{"formula": "vacancy of Mo beside O on S's site in free-standing monolayer 2H-MoS2", "xc": "DFT-HSE06", "remark": "not checked against measurements", "binding energy Eb (energy cost of separating the pair) for neutral defects [eV]": 0.44}
{"formula": "double vacancy of adjoining Mo and Se sites in an unsupported 2H-phase MoSe2 monolayer", "xc": "rev-vdW-DF2", "remark": "not checked against measurements", "binding energy Eb (energy cost of separating the pair) for neutral defects [eV]": 1.93}